Calculations on Se_Ge in Ge (germanium) (neutral) with r²SCAN (remark: rough, as its electronic state depends on the k-points; sensitive to a small gap between the defect's levels) yield a spring constant for stretching between selenium and the closest germanium atom of 2.6 eV/Å² and a k_stretch(Se–Ge) for the 2nd–4th closest Ge atoms to Se of 2.0 eV/Å².